{"compound": "monoclinic Bi3LiSi2O9", "space_group": "P2_1/c", "system": "(021) slab", "method": "r2SCAN", "ionisation energy [eV]": 5.25}
{"compound": "tetragonal PbTi8", "space_group": "I4/mmm", "method": "r2SCAN", "bulk modulus K [GPa]": 106}
{"compound": "orthorhombic Fe14MnSi", "space_group": "Cmmm", "system": "(110) slab", "method": "r2SCAN", "γ_surf [J/m²]": 2.44}
{"compound": "orthorhombic Mg5La3", "space_group": "Cmmm", "system": "interstitial C", "method": "r2SCAN", "binding energy of a single interstitial C atom [eV]": 0.12, "excess volume of the cell with one added C atom over the pristine cell [Å3]": -21.0, "change in total magnetic moment of the cell on adding one C atom [Bohr magnetons]": 0.00}
{"compound": "monoclinic Au2OsSc8", "space_group": "C2/m", "method": "r2SCAN", "energy cost of the most favourable interchange of two atoms of different species [eV]": 1.00}
{"compound": "tetragonal Nb3S2", "space_group": "I4/mmm", "system": "(001) slab", "method": "LDA", "workfunction [eV]": 4.32}
{"compound": "orthorhombic Zn3Fe5", "space_group": "Cmmm", "system": "(010) slab", "method": "r2SCAN", "γ_surf [J/m²]": 1.92}
{"compound": "monoclinic Ga3NiZr3", "space_group": "C2/m", "method": "r2SCAN", "ρ [g/cm3]": 7.22, "E_hull (compound itself excluded from the hull) [meV/atom]": 37, "crystal binding energy relative to isolated atoms [eV atom⁻¹]": 4.99, "Fermi-level density of states [per eV per atom]": 0.63}
{"compound": "cubic AuRh2Ce", "space_group": "Fm-3m", "system": "(110) slab", "method": "r2SCAN", "γ_surf [J/m²]": 1.07}
{"compound": "cubic In2Sr6O", "space_group": "Fm-3m", "system": "(331) slab", "method": "r2SCAN", "γ_surf [J/m²]": 0.52}
{"compound": "raspite (PbWO4)", "space_group": "P21/c", "method": "r2SCAN", "shear modulus G [GPa]": 29, "elastic modulus (E) [GPa]": 75}
{"compound": "Ag2MgGeS4", "space_group": "I-4", "method": "r2SCAN+rVV10", "ρ [g/cm3]": 4.15, "E_hull (compound itself excluded from the hull) [meV/atom]": 18, "crystal binding energy relative to isolated atoms [eV atom⁻¹]": 3.70}